Calculated properties

DFT (r2SCAN) predicts that He in an interstitial position in ZrNiP₂ [P4/nmm, #129] has a total magnetic moment of the cell with one extra He atom relative to the pristine cell of 0.00 μ_B.
DFT (r2SCAN) predicts that He in an interstitial position in B2 PdAl has a total magnetic moment of the cell with one extra He atom relative to the pristine cell of 0.00 μ_B.
SCAN gives interstitial He in LuPaO4 [C2/m] a total magnetic moment of the cell with one extra He atom relative to the pristine cell of 0.00 μ_B.
DFT (r2SCAN) gives He in an interstitial position in HfV₂O₇ [C2, #5] a total magnetic moment of the cell with one extra He atom relative to the pristine cell of 0.00 μ_B.